[DFT (PBE)] Rb₂BrCl in R3̄m, #166: calculated VBM–CBM gap = 4.3 eV
[r²SCAN+U] Co₂Cs₂O₅ in Pmma, #51: calculated VBM–CBM gap = 1.6 eV